* orthorhombic Ba2CdAs2 (No. 72): HSE formation energy -1.1 eV/atom
* L12 Fe3Ga (Pm-3m), +2% uniaxial strain along [110]: OFR2 computed VBM–CBM gap 0.0 eV
* La2YBiTe2 (Imm2), -1.2% uniaxial strain along [001]: r²SCAN density of electronic states g(E) within roughly 0.2 eV on either side of the Fermi level 0.541 states/eV per atom, energy difference ΔE with respect to the unstrained lattice 0.828 meV/atom, tension-positive uniaxial stress -0.659 GPa
* rhombohedral NaIrF6 (No. 166): GGA-PBEsol volume per atom 14 A^3/atom
* cubic CeAgCd2 (No. 221): r²SCAN (remark: doubtful: it includes the strain energy of another functional's geometry) ΔE relative to the Fm-3m configuration 90.35 meV/atom
* SrPdMnGe2 (I-4m2): vdW-DF (remark: doubtful: it includes the strain energy of another functional's geometry) formation energy -0.5 eV/atom
* tetragonal BeCdSi2As4 (No. 82): MACE-MPA-0 (machine-learned potential) lowest Γ-point phonon frequency excluding acoustic modes (imaginary reported as negative) 68.50 1/cm
* triclinic CaLaMg4Cu4 (No. 2): PET-OMat-S (machine-learned potential) (remark: without LO-TO splitting) highest optical phonon frequency at Γ 244 1/cm